Simulation summary

At the DFT (r2SCAN) level, a neutral C vacancy (site 4 of 6) in TiHf4NbC6 (P3m1) (48-atom cell, from the pure elements) shows a formation energy of 1.37 eV.
According to mBEEF, a neutral Br vacancy in Cs2NaInBr6 (Fm-3m) (30-atom cell, from the pure elements) (remark: doubtful: it includes the strain energy of another functional's geometry) has a formation energy of 2.60 eV.
According to PET-MAD-S 1.6 (machine-learned potential), a neutral Tl vacancy (site 1 of 2) in Mg2Tl (P31m) (54-atom cell, Mg-rich) has a formation energy of 0.47 eV.
According to DFT-PBEsol, neutral B on the Ga site in Mo2GaB (P6_3/mmc) (pure-element reservoirs, 32-atom supercell) has a formation energy of 1.79 eV.
According to PET-OMat-S (machine-learned potential), neutral Pd on the Zr site (5-fold site) in HfZr2Pd4As4 (P1) (pure-element reservoirs, 33-atom supercell) has a formation energy of 2.16 eV.
At the DFT-PBEsol level, the neutral Ir vacancy in Ba2IrAgC (P4/mmm) (pure-element reservoirs, 30-atom supercell) shows a formation energy of 3.13 eV.
According to DFT (LDA), neutral In on the Al site in ordered In0.75Al0.25As (Amm2) (pure-element reservoirs, 32-atom supercell) (remark: doubtful: it includes the strain energy of another functional's geometry) has a formation energy of 0.34 eV.
According to r²SCAN+D3(BJ)-ATM, the neutral Ga vacancy (6-fold site) in MgZnGa4O8 (C2/m) (pure-element reservoirs, 28-atom supercell) (remark: doubtful: it includes the strain energy of another functional's geometry) has a formation energy of 9.51 eV.
According to DFT (r2SCAN), a neutral Sb vacancy in TiSbTe (C2/m) (30-atom cell, from the pure elements) has a formation energy of 0.90 eV.
At the MS-PBEl level, neutral Zr on the Os site in ZrOsAs (P31m) (pure-element reservoirs, 27-atom supercell) (remark: doubtful: it includes the strain energy of another functional's geometry) shows a formation energy of 0.07 eV.
According to DFT-PBEsol, the neutral Ca vacancy in CaMg2Cu4 (I4/mmm) (pure-element reservoirs, 28-atom supercell) has a formation energy of 2.91 eV.
According to optB88-vdW, a neutral Cd interstitial in Cd3HgSe3Te (P3m1) (32-atom cell, from the pure elements) (remark: doubtful: it includes the strain energy of another functional's geometry) has a formation energy of 0.61 eV.
At the DFT-PBEsol level, the neutral Si vacancy (10-fold site) in Mo2RuNiSi2 (R3m) (pure-element reservoirs, 24-atom supercell) shows a formation energy of 2.70 eV.
At the MACE-MPA-0 (machine-learned potential) level, the neutral Cd vacancy in SrPbCdO2Cl2 (Cm) (pure-element reservoirs, 28-atom supercell) shows a formation energy of 3.18 eV.
At the PET-OMat-S (machine-learned potential) level, neutral interstitial Hf in In2HfSe3 (P2_1/m) (pure-element reservoirs, 48-atom supercell) (remark: doubtful: it includes the strain energy of another functional's geometry) shows a formation energy of 1.30 eV.
At the hybrid DFT (HSE06) level, a neutral N interstitial in HfPd9Bi2 (P4/mmm) (24-atom cell, from the pure elements) (remark: doubtful: it includes the strain energy of another functional's geometry) shows a formation energy of 1.51 eV.
According to DFT-PBEsol, neutral interstitial Cs in Cs2IrPdO6 (P-3m1) (pure-element reservoirs, 30-atom supercell) (remark: not the ground state; doubtful: the cell isn't fully relaxed) has a formation energy of -0.11 eV.
According to DFT (r2SCAN), the neutral Al vacancy in Ti2MoAlC2 (P6_3mc) (pure-element reservoirs, 48-atom supercell) has a formation energy of 3.18 eV.
According to DFT (LDA), neutral interstitial Ga in ScGa3Al2N6 (R3) (pure-element reservoirs, 48-atom supercell) (remark: doubtful: it includes the strain energy of another functional's geometry) has a formation energy of 6.81 eV.
According to DFT-PBEsol, the neutral B vacancy in ScNb2B6 (P-31m) (pure-element reservoirs, 54-atom supercell) has a formation energy of 1.92 eV.
According to DFT (LDA), the neutral Zn vacancy in Mg2Rh2Zn (P4/mbm) (pure-element reservoirs, 40-atom supercell) (remark: doubtful: it includes the strain energy of another functional's geometry) has a formation energy of 3.18 eV.
According to DFT (r2SCAN), neutral C at an interstitial site in CaY8 (I4/mmm) (yttrium-rich, 27 atoms/cell) has a formation energy of -1.13 eV.
At the r²SCAN+SOC level, the neutral Mo vacancy (8-fold site) in Ta2WMo2 (Fmm2) (pure-element reservoirs, 35-atom supercell) (remark: doubtful: it includes the strain energy of another functional's geometry) shows a formation energy of 4.12 eV.
According to SevenNet-0 (machine-learned potential), neutral O at an interstitial site in Ga3PSb2 (R3) (pure-element reservoirs, 24-atom supercell) has a formation energy of -1.70 eV.